Simulation summary

At the PBEsol level, MgBe2N2 in P-3m1 (+0.5% uniaxial strain along [0001]) shows an average transverse strain of -0.066 %.
According to PBEsol, hexagonal La2O3 in P-3m1 (uniaxial strain ∥ [0001]: -1.2%) has an average transverse strain of 0.308 %.
At the r2SCAN level, B2NAs in P-4m2 (uniaxial strain ∥ [110]: +1.5%) shows an average transverse strain of -0.271 %.
At the PBEsol level, ordered In0.5Ga0.5P in P3m1 (uniaxial strain ∥ [0001]: +3.6%) shows an average transverse strain of -0.704 %.
At the r2SCAN level, TiSiC2 in P3m1 (uniaxial strain ∥ [11-20]: +1.5%) shows an average transverse strain of -0.474 %.
At the PBEsol level, MoP in P-6m2 (-1.5% uniaxial strain along [1-100]) shows an average transverse strain of 0.380 %.
According to PBEsol, wurtzite ZnS in P63mc (uniaxial strain ∥ [0001]: -1%) has an average transverse strain of 0.257 %.
At the PBEsol level, AlBN2 in R3m (uniaxial strain ∥ [0001]: +0.5%) shows an average transverse strain of -0.081 %.
According to PBEsol, hexagonal TaB2 (uniaxial strain ∥ [11-20]: -3.6%) has an average transverse strain of 0.946 %.
According to PBEsol, 211 MAX phase AlNb2C (uniaxial strain ∥ [0001]: +3.6%) has an average transverse strain of -0.924 %.
At the PBEsol level, hcp Cd in P63/mmc (uniaxial strain ∥ [0001]: +1.6%) shows an average transverse strain of -0.134 %.
At the PBEsol level, beryllium zinc sulfide (BeZnS2) in P-4m2 (uniaxial strain ∥ [001]: -3.6%) shows an average transverse strain of 1.326 %.
According to PBEsol, hexagonal NbB2 (uniaxial strain ∥ [0001]: +1%) has an average transverse strain of -0.249 %.
At the PBEsol level, L11 CuPt in R-3m (uniaxial strain ∥ [0001]: +4.5%) shows an average transverse strain of -1.062 %.
According to PBEsol, Al3AsSb2 in P3m1 (-3% uniaxial strain along [0001]) has an average transverse strain of 0.729 %.
At the PBEsol level, α-MgH2 in P42/mnm (-1% uniaxial strain along [110]) (remark: doubtful) shows an average transverse strain of 0.140 %.